DFT results

r²SCAN gives V_O plus 2 N replacing 2 neighboring O, near the a-HfO2/a-In2O3 heterointerface (0.6 Å into the amorphous In2O3 from interface 1) (remark: one site in one model; one charge is only metastable; the glass itself may hold the carrier; includes a wider rearrangement of the stack; an unsure charge correction; the same calculation in HSE06 missed its lab check) a trap energy E_T − E_V for the +2/+1 transition, with respect to the a-In2O3 valence band of 1.83 eV and a trap energy E_T − E_V for the +2/0 transition, with respect to the a-In2O3 valence band of 1.87 eV.